formula, space group, method, theoretical energy band gap [eV]
MnNi₄, "Cmmm, no. 65", r2SCAN+rVV10, 0.0